| Compound | Space group | Theory | Volume per atom [Å^3/atom] |
|---|---|---|---|
| K2HSBr | P21/m | DFT (LDA) | 25.3 |